crystal & system & functional & remark & result \\
\hline
gallium mononitride (GaN) & complex formed by B on the Ga site and In on the Ga site (B_Ga–In_Ga), charge +1, C1 symmetry, local vibrational mode: the 7th highest of 9, in a phonon gap & r2SCAN meta-GGA & its lab check passed, but had no case like this & ¹¹B→¹⁰B isotope shift of the harmonic frequency for the defect's B atom 5.8 cm⁻¹ \\
4H-carborundum & complex formed by Be on the Si site and a F interstitial defect (Be_Si–F_i), 4H polytype, charge -1, C1 symmetry, local vibrational mode: the 4th highest of 5, mostly of atoms other than the defect's F and Be, in a phonon gap & r2SCAN meta-GGA & its lab check passed, but had no case like this & isotopic shift Δω in the harmonic approximation (¹³C relative to ¹²C at a site 1.84 Å from the Be of the defect) -11.4 cm⁻¹ \\